Calculated properties

HSE06 run on Tc3CrLi2O8 (R3m) finished: computed Eg = 0.67 eV
HSE06 run on C14H10BrNS (P-1) finished: computed Eg = 4.22 eV
HSE06 run on PmKSe2 (R-3m) (remark: 4f levels left out) finished: computed Eg = 2.63 eV
HSE06 run on TiSc6S8 (Fm-3m) finished: computed Eg = 0.00 eV
r2SCAN run on Pt3NiGe (Pnma) finished: computed Eg = 0.00 eV
r2SCAN run on Zn2CuPt2NiTi2 (P-4m2) finished: computed Eg = 0.00 eV
HSE06 run on K5NaCe2(SO4)6 (C2/m) finished: computed Eg = 4.83 eV
r2SCAN run on Ta2PdPt9 (P4/mmm) finished: computed Eg = 0.00 eV
HSE06 run on SrReO4Cl (C2/m) finished: computed Eg = 3.49 eV
HSE06 run on Fe2Ge (P-62m) finished: computed Eg = 0.00 eV
HSE06 run on MgAtBr (C2/m) finished: computed Eg = 3.49 eV
HSE06 run on Ba2CuHfSe5 (Cmc21) finished: computed Eg = 0.00 eV
r2SCAN run on In8PdCa2 (P4/mmm) finished: computed Eg = 0.00 eV
HSE06 run on FeCuNa2O4 (P2/m) finished: computed Eg = 1.80 eV
HSE06 run on TmOI (P4/nmm) (remark: 4f levels left out) finished: computed Eg = 4.27 eV
HSE06 run on TiTeSe (P2/m) finished: computed Eg = 0.00 eV
HSE06 run on CaTlRbBr4 (I4mm) finished: computed Eg = 5.07 eV
r2SCAN run on PtRh2Mg3GdLa2 (Amm2) finished: computed Eg = 0.00 eV
HSE06 run on BiSbS3 (C2/m) finished: computed Eg = 1.18 eV
HSE06 run on PtCs2ICl3 (Amm2) finished: computed Eg = 2.94 eV
HSE06 run on NiCo3N (Pm-3m) finished: computed Eg = 0.00 eV
r2SCAN+rVV10 run on C18H14CuN8 (P-1) finished: computed Eg = 1.91 eV
HSE06 run on NiHgKCl6 (C2) finished: computed Eg = 0.56 eV
HSE06 run on Cr4NiZnSe8 (F-43m) finished: computed Eg = 0.74 eV
r2SCAN run on AlFeGd3S7 (P6_3) finished: computed Eg = 0.68 eV
HSE06 run on ReRb2Br5F (I4mm) finished: computed Eg = 2.74 eV
HSE06 run on C16H11ClN2O4 (P-1) finished: computed Eg = 3.09 eV
r2SCAN run on SnIn3Pt2Sr2 (Cm) finished: computed Eg = 0.00 eV
HSE06 run on Ni2SeO3F2 (Pnma) finished: computed Eg = 4.99 eV
r2SCAN run on PtHf (Pnma) finished: computed Eg = 0.00 eV
r2SCAN run on Pd3S4 (Fd-3m) finished: computed Eg = 0.00 eV
HSE06 run on In2CuAgS4 (I-4) finished: computed Eg = 1.25 eV